Simulation summary

PBE run on Heusler FeCo₂In (Fm-3m), (110) slab, 4.2 Å film finished: net magnetic moment = 1.4 μB per atom
PBE run on Ag1 Co1 (R-3m), (11-20) slab, 8.0 Å film finished: net magnetic moment = 0.8 μB per atom
PBE run on Br3 Cl3 Cu2 K1 Rb1 (Cm) finished: net magnetic moment = 0.1 μB per atom
PBEsol run on dysprosium orthoniobate (P2/c) finished: net magnetic moment = 0.8 μB per atom
PBEsol run on Al1 Cd1 Cu1 Mn1 (P4mm) finished: net magnetic moment = 0.7 μB per atom
LDA run on C40 VSi2 (P6222), (0001) surface, 10.5 Å film finished: net magnetic moment = 0.1 μB per atom
rev-vdW-DF2 run on brucite-type H₂CoO₂, isolated sheet, 1 layer finished: net magnetic moment = 0.6 μB per atom
r2SCAN run on CrAlO2Cl2 (Pmm2) finished: net magnetic moment = 0.5 μB per atom
WC run on Fe3 Ni1 P2 (Pmn2₁), (100) slab, 5.3 Å film finished: net magnetic moment = 0.9 μB per atom
PBE run on Co3 Ge2 Si1 Ti3 (P-6) finished: net magnetic moment = 0.1 μB per atom
optB88-vdW run on bcc elemental iron (Im-3m), (001) slab, 8.4 Å film finished: net magnetic moment = 2.5 μB per atom
rVV10 run on MnPSe3 (C2/m), sheet, 1 layer (remark: not the ground state) finished: net magnetic moment = 1.0 μB per atom
LDA run on Fe1 Ru2 Sn1 (Fm-3m) finished: net magnetic moment = 1.0 μB per atom [observed: saturation moment per atom 0.825 μB (Heusler, 77 K, in a field of 7 kOe)]
PBE0 run on tolbachite (copper dichloride), isolated sheet, 4 layers finished: net magnetic moment = 0.3 μB per atom
SCAN run on inverse Heusler Mn₂CoAl (F-43m), (110) slab, 4.0 Å film finished: net magnetic moment = 2.3 μB per atom
PBE run on Fe3 Mn2 (Immm), (001) slab, 6.3 Å film (remark: doubtful) finished: net magnetic moment = 0.7 μB per atom
r2SCAN run on MnCoO2 (P-3m1) finished: net magnetic moment = 1.5 μB per atom
r2SCAN+rVV10 run on tricobalt boride (Pnma), (001) slab, 4.3 Å film finished: net magnetic moment = 1.1 μB per atom
AM05 run on L10 MnGa (P4/mmm), (110) slab, 3.8 Å film finished: net magnetic moment = 1.7 μB per atom
r2SCAN run on NaLiMgMn3O8 (R3m) finished: net magnetic moment = 0.6 μB per atom
r2SCAN run on MgTiAgTl, (110) film, about 10 Å thick, with Ga for the outermost Tl finished: net magnetic moment = 0.3 μB per atom
PBEsol run on MnSb (P63/mmc), (10-10) surface, 3.4 Å film finished: net magnetic moment = 1.7 μB per atom
r2SCAN+rVV10 run on Mn3 Sn1 (P6₃/mmc), (0001) slab, 6.4 Å film finished: net magnetic moment = 2.4 μB per atom
PBEsol run on FeCoNi (Imm2), (010) surface, 3.5 Å film finished: net magnetic moment = 1.8 μB per atom
r2SCAN run on L12 Fe3Pt (Pm-3m), (111) surface, 6.4 Å film finished: net magnetic moment = 2.3 μB per atom
PBEsol run on Fe1 Ni1, thin (101)-oriented layer, about 10 Å thick ({111} on the underlying cubic axes) finished: net magnetic moment = 1.6 μB per atom
PBEsol run on Cd1 Cu1 O6 Sn2 (R3) finished: net magnetic moment = 0.1 μB per atom
PBE run on L12 PtNi₃ (Pm-3m) finished: net magnetic moment = 0.6 μB per atom [observed: saturation moment per atom 0.38 μB (Cu3Au type (L1_2), ordered, annealed, ordered; extrapolated to 0 K)]
PBE run on CoCu (P-6m2), (11-20) surface, 4.9 Å film finished: net magnetic moment = 0.9 μB per atom
PBEsol run on neodymium oxytelluride (I4/mmm) finished: net magnetic moment = 1.2 μB per atom
PBEsol run on Ce1 Cu2 Ge1 Si1 (I4mm), (100) slab, 4.1 Å film (remark: doubtful) finished: net magnetic moment = 0.2 μB per atom
PBE run on Fe1 Ni3, thin (111)-oriented layer, about 8 Å thick, with Co for the outermost Ni finished: net magnetic moment = 1.6 μB per atom